According to r²SCAN+rVV10, the silver cadmium lead oxide Ag₂CdPbO₄ [P2/m] (remark: doubtful: it includes the strain energy of another functional's geometry) has a ΔEf of -0.80 eV atom⁻¹. According to r2SCAN, Hf₄Pt₄TlInSb₂ [I-4] has a ΔEf of -0.98 eV atom⁻¹.